Calculated properties

Sr7H12Cl2 (space group P-6) by r2SCAN shifted to the HSE06 gap => direct absorption onset at α = 1 μm⁻¹ 5.02 eV, theoretical E$_{onset}$ − E$_{g}$ 0.06 eV, direct absorption onset at α = 10 μm⁻¹ 5.25 eV, absorption coefficient at 589 nm from direct transitions 0.00 per μm, maximum theoretical PV efficiency for a 0.5-micrometer-thick absorber (direct absorption only) 0.0 %
Ca2CuSn6 (space group Amm2) by r²SCAN => volume per atom 26.4 Å3/atom
Ce$_{3}$TlCs$_{4}$Se$_{8}$ (space group R$\bar{3}$m) by r2SCAN+rVV10 => site-projected magnetic moment of Ce 0.77 μ_B
Ba$_{6}$P$_{2}$N (space group P2$_{1}$/c) by r2SCAN+rVV10 => single-crystal elastic constant C44 19.7 GPa, single-crystal elastic constant C55 15.9 GPa, single-crystal elastic constant C66 15.9 GPa, single-crystal elastic constant C15 0.1 GPa, single-crystal elastic constant C25 -1.1 GPa, single-crystal elastic constant C35 4.8 GPa
GaNi$_{8}$Si$_{2}$ (space group C2/m) by r²SCAN => single-crystal elastic constant C11 254 GPa, single-crystal elastic constant C12 155 GPa, single-crystal elastic constant C13 127 GPa, single-crystal elastic constant C22 286 GPa, single-crystal elastic constant C23 170 GPa, single-crystal elastic constant C33 330 GPa
Th2NbB6C3 (space group P6/mmm) by r²SCAN => V$_{zz}$(C) -0.94 ×10²¹ V/m², (V$_{xx}$ − V$_{yy}$)/V$_{zz}$ at the C site 0.12
La3Mg2 (space group I4/mmm) by r²SCAN => theoretical bandgap 0.00 eV
Ga$_{2}$InCsCl$_{8}$ (space group P$\bar{3}$) by r2SCAN+rVV10 => nearest-neighbour Ga–Cl distance 2.18 Å, nearest-neighbour In–Cl distance 3.15 Å, nearest-neighbour Cs–Cl distance 3.73 Å
CuNiAuO4 (space group Imma) by r2SCAN+U => site-projected magnetic moment of Cu -0.05 μ_B, site-projected magnetic moment of Ni 1.64 μ_B, site-projected magnetic moment of Au 0.05 μ_B
Os$_{2}$Sc (space group P6$_{3}$/mmc) by r²SCAN => hyperbolic bandwidth 0.00 eV, average interband contribution to Im(ε) in the 800–2500 nm range 53
Nb6Mo5Ge (space group Immm) by r²SCAN => mean Bader charge on niobium atoms 0.64 e, mean Bader charge on molybdenum atoms -0.57 e, mean Bader charge on germanium atoms -1.01 e
MgZnGe2O6 (space group C2/c) by r²SCAN => single-crystal elastic constant C44 82.4 GPa, single-crystal elastic constant C55 51.3 GPa, single-crystal elastic constant C66 53.9 GPa, single-crystal elastic constant C15 40.9 GPa, single-crystal elastic constant C25 32.9 GPa, single-crystal elastic constant C35 18.6 GPa
NaNi4(CO3)3(OH)3·3H2O (space group P63) by HSE06 => theoretical minimum direct band gap 5.39 eV
MgBa$_{2}$SbAs (space group Cmc2$_{1}$) by r2SCAN+rVV10 => hull distance 30 meV atom⁻¹, cohesive energy (E$_{coh}$) 3.62 eV atom⁻¹, mass density 4.73 g/cm³, ΔE$_{f}$ with SOC -1.198 eV atom⁻¹
CsGdMo2O8 (space group P2/c) by r²SCAN => V$_{zz}$(Cs) 6.89 ×10²¹ V/m², (V$_{xx}$ − V$_{yy}$)/V$_{zz}$ at the Cs site 0.47, absolute value of the nuclear quadrupole coupling constant of cesium 0.571 MHz, position of the highest-frequency peak in the cesium NQR spectrum 0.120 MHz, V$_{zz}$(Gd) -12.8 ×10²¹ V/m², (V$_{xx}$ − V$_{yy}$)/V$_{zz}$ at the Gd site 0.06
GeSi (space group P21) by r²SCAN => conduction-band effective mass 0.29 m0